Computed values

Calculations on the gas-phase dissociative ionization e⁻ + GaMe2(CH2Ph) → GaMe(CH2Ph)⁺ + CH3 + 2 e⁻ with PBE0-D3(BJ)//ωB97X-D3(BJ) (remark: not checked against measurements) yield a 0 K thermochemical limit for the reaction of 8.86 eV. Calculations on the gas-phase ion-pair dissociation e⁻ + GaOF → GaF⁺ + O⁻ + e⁻ with PBE0-D3(BJ)//ωB97X-D3(BJ) (remark: not checked against measurements) yield a 0 K thermochemical limit for the reaction of 11.82 eV. With CCSD(T)//ωB97X-D3(BJ), we obtain for the loss of H⁻ from GaH$_2$(AsH$_3$) on gas-phase electron attachment to leave neutral GaH(AsH$_3$) (remark: not checked against measurements) a 0 K thermochemical limit for the reaction of 1.11 eV. With B2GP-PLYP-D3(BJ)//ωB97X-D3(BJ), we obtain for the gas-phase ion-pair dissociation e⁻ + POF$_3$ → PF$_3$⁺ + O⁻ + e⁻ (remark: not checked against measurements) a 0 K thermochemical limit for the reaction of 15.38 eV. Calculations on the process e⁻ + BCl(OH) → BCl⁻ + OH (DEA, gas phase) with ωB97M-V//ωB97X-D3(BJ) (remark: not checked against measurements) yield a 0 K thermochemical limit for the reaction of 4.65 eV. With r²SCAN-D4//ωB97X-D3(BJ), we obtain for the gas-phase ion-pair formation e⁻ + HfCl(NMe2)3 → HfCl(NMe2)2⁺ + NMe2⁻ + e⁻ (remark: not checked against measurements) a 0 K thermochemical limit for the reaction of 9.55 eV. With ωB97M-V//ωB97X-D3(BJ), we obtain for the gas-phase dissociative electron attachment e⁻ + AcOMe → OAc⁻ + CH3 (parent molecule: methyl acetate) (remark: not checked against measurements) a 0 K thermochemical limit for the reaction of 0.54 eV. Calculations on the gas-phase dissociative electron attachment e⁻ + SiMe2(NC4H8) → SiMe2⁻ + NC4H8 (ligand: pyrrolidino) with r²SCAN-D4//ωB97X-D3(BJ) (remark: not checked against measurements) yield a 0 K thermochemical limit for the reaction of 2.28 eV. Calculations on the gas-phase dissociative ionization e⁻ + AlCl(NHtBu) → AlCl + NHtBu⁺ (rearranged) + 2 e⁻ with CCSD(T)//ωB97X-D3(BJ) (remark: not checked against measurements) yield a 0 K thermochemical limit for the reaction of 7.27 eV. Calculations on the dissociative (e,2e) reaction of gas-phase SnCl(NH$_2$)$_3$ leading to neutral Sn(NH$_2$)$_3$ and the Cl⁺ ion with r²SCAN-D4//ωB97X-D3(BJ) (remark: not checked against measurements) yield a 0 K thermochemical limit for the reaction of 16.81 eV. With r²SCAN-D4//ωB97X-D3(BJ), we obtain for the gas-phase dissociative ionization e⁻ + WCl5(PMe3) → WCl4(PMe3) + Cl⁺ + 2 e⁻ (remark: not checked against measurements) a 0 K thermochemical limit for the reaction of 15.89 eV. With r²SCAN-D4//ωB97X-D3(BJ), we obtain for the gas-phase dissociative ionization e⁻ + Zr(OH)3 → Zr(OH)2 + OH⁺ + 2 e⁻ (remark: not checked against measurements; a ground state's spin is unsure) a 0 K thermochemical limit for the reaction of 18.58 eV. With CCSD(T)//ωB97X-D3(BJ), we obtain for the gas-phase dissociative ionization e⁻ + Si(nPr)Cl2 → SiCl2⁺ + nPr + 2 e⁻ (remark: not checked against measurements) a 0 K thermochemical limit for the reaction of 11.53 eV. With CCSD(T)//ωB97X-D3(BJ), we obtain for the dissociative attachment of a free electron to CH$_2$FI (gas phase, products CH$_2$F⁻ and I) (remark: not checked against measurements) a 0 K thermochemical limit for the reaction of 2.03 eV. Calculations on the gas-phase dissociative ionization e⁻ + BMeF2 → BF2 + CH3⁺ + 2 e⁻ with PBE0-D3(BJ)//ωB97X-D3(BJ) (remark: not checked against measurements) yield a 0 K thermochemical limit for the reaction of 14.56 eV. With CCSD(T)//ωB97X-D3(BJ), we obtain for the gas-phase dissociative electron attachment e⁻ + SiMe3(NH2) → SiMe2(NH2)⁻ + CH3 (remark: not checked against measurements) a 0 K thermochemical limit for the reaction of 3.07 eV. Calculations on the gas-phase dissociative ionization e⁻ + ReO2Cl2 → ReOCl2⁺ + O + 2 e⁻ with CCSD(T)//ωB97X-D3(BJ) (remark: not checked against measurements; some of this molecule's thresholds have a large triples correction; a ground state's spin is unsure) yield a 0 K thermochemical limit for the reaction of 14.75 eV. With B2GP-PLYP-D3(BJ)//ωB97X-D3(BJ), we obtain for the gas-phase ion-pair formation e⁻ + RuOF3 → RuOF2⁺ + F⁻ + e⁻ (remark: not checked against measurements; a ground state's spin is unsure) a 0 K thermochemical limit for the reaction of 10.43 eV. Calculations on the dissociative attachment of a free electron to CrCl$_2$ (gas phase, products CrCl⁻ and Cl) with CCSD(T)//ωB97X-D3(BJ) (remark: not checked against measurements; a ground state's spin is unsure) yield a 0 K thermochemical limit for the reaction of 2.81 eV. With PBE0-D3(BJ)//ωB97X-D3(BJ), we obtain for the gas-phase ion-pair formation e⁻ + MoCl2(OEt) → MoCl(OEt)⁺ + Cl⁻ + e⁻ (remark: not checked against measurements) a 0 K thermochemical limit for the reaction of 7.99 eV. With PBE0-D3(BJ)//ωB97X-D3(BJ), we obtain for the dissociative attachment of a free electron to SiFBr (gas phase, products SiBr⁻ and F) (remark: not checked against measurements) a 0 K thermochemical limit for the reaction of 4.64 eV. With r²SCAN-D4//ωB97X-D3(BJ), we obtain for the gas-phase ion-pair dissociation e⁻ + SCl$_3$ → SCl$_2$⁺ + Cl⁻ + e⁻ (remark: not checked against measurements) a 0 K thermochemical limit for the reaction of 6.79 eV. With ωB97M-V//ωB97X-D3(BJ), we obtain for the gas-phase ion-pair formation e⁻ + TaCl5(NMe3) → TaCl5⁻ + NMe3⁺ + e⁻ (remark: not checked against measurements) a 0 K thermochemical limit for the reaction of 6.10 eV. With B2GP-PLYP-D3(BJ)//ωB97X-D3(BJ), we obtain for the loss of Cl⁻ from TiCl$_3$(OCH$_2$CF$_3$) on gas-phase electron attachment to leave neutral TiCl$_2$(OCH$_2$CF$_3$) (remark: not checked against measurements) a 0 K thermochemical limit for the reaction of 0.57 eV. Calculations on the gas-phase ion-pair formation e⁻ + Sn(vinyl)4 → Sn(vinyl)3⁺ + C2H3⁻ + e⁻ with ωB97M-V//ωB97X-D3(BJ) (remark: not checked against measurements) yield a 0 K thermochemical limit for the reaction of 8.75 eV. Calculations on the gas-phase dissociative electron attachment e⁻ + Co(allyl)(CO) → Co(CO) + allyl⁻ with r²SCAN-D4//ωB97X-D3(BJ) (remark: not checked against measurements) yield a 0 K thermochemical limit for the reaction of 2.36 eV. With B2GP-PLYP-D3(BJ)//ωB97X-D3(BJ), we obtain for the gas-phase dissociative ionization e⁻ + AlH2(vinyl) → AlH2 + C2H3⁺ + 2 e⁻ (remark: not checked against measurements) a 0 K thermochemical limit for the reaction of 12.46 eV. With PBE0-D3(BJ)//ωB97X-D3(BJ), we obtain for the gas-phase dissociative ionization e⁻ + Mn(MeCp)(CO)3 → Mn(CO)3 + MeCp⁺ + 2 e⁻ (remark: the double hybrid and the other functionals disagree; a ground state's spin is unsure) a 0 K thermochemical limit for the reaction of 12.31 eV. With CCSD(T)//ωB97X-D3(BJ), we obtain for the gas-phase dissociative electron attachment e⁻ + InMe2(SiH3) → InMe2 + SiH3⁻ (remark: not checked against measurements) a 0 K thermochemical limit for the reaction of 1.29 eV. Calculations on the gas-phase dissociative ionization e⁻ + GaMe(tBu) → GaMe + tBu⁺ + 2 e⁻ with B2GP-PLYP-D3(BJ)//ωB97X-D3(BJ) (remark: not checked against measurements) yield a 0 K thermochemical limit for the reaction of 7.71 eV. With CCSD(T)//ωB97X-D3(BJ), we obtain for the gas-phase dissociative ionization e⁻ + AlF3(NCMe) → AlF2(NCMe)⁺ + F + 2 e⁻ (NCMe: acetonitrile) (remark: not checked against measurements) a 0 K thermochemical limit for the reaction of 13.04 eV. Calculations on the gas-phase dissociative electron attachment e⁻ + WH2Cl4 → WHCl4⁻ + H with B2GP-PLYP-D3(BJ)//ωB97X-D3(BJ) (remark: not checked against measurements) yield a 0 K thermochemical limit for the reaction of -1.02 eV.